Simulation summary

At the r2SCAN level, NaPb2IO6 (space group Fm-3m) shows a convex hull distance ΔE_hull of 31 meV/atom, a cohesive energy per atom of 3.54 eV atom⁻¹, a ρ_calc of 8.06 g/cm3 and a formation enthalpy with spin-orbit coupling of -0.956 eV atom⁻¹.

According to r2SCAN, Mg3Ag7Ga2 (space group I4/mmm) has an Im ε_inter at ħω = 3 eV of 11 and an Im ε_inter at ħω = 5 eV of 2.8.

According to r2SCAN, tetragonal P2SnZn (space group P-4m2, #115) has a conduction-band effective mass of 0.19 m_0.

According to r2SCAN, monoclinic P3Tc2 (space group C2/m, #12) has a g(EF) of 0.27 per eV per atom.